We ran DFT-r2SCAN on tetragonal LaCa₂GeN (No. 123) and found that its K_0 is 70 GPa.
When hexagonal AuCu₆Pd (No. 187) is calculated with DFT-r2SCAN, the absorptive part ε_2 of the interband dielectric function averaged from 800 to 2500 nm is 32.
When HgGaF6 (P-1) is calculated with r²SCAN shifted to the HSE06 gap, the refractive index n at 60° from [010] (λ = 589 nm) is 1.48, the principal refractive index at 589 nm (axis inclined 27° to c) is 2.32 and the refractive index at 589 nm in a direction 34° from the a axis is 2.60.
When monoclinic CaTi₃O₁₃P₃ (No. 11) is calculated with r²SCAN+U shifted to the HSE06 gap, the principal refractive index at 589 nm (axis inclined 24° to c) is 1.75, the index of refraction for b-polarized light (589 nm) is 1.79 and the refractive index at 589 nm in a direction 33° from the a axis is 1.80.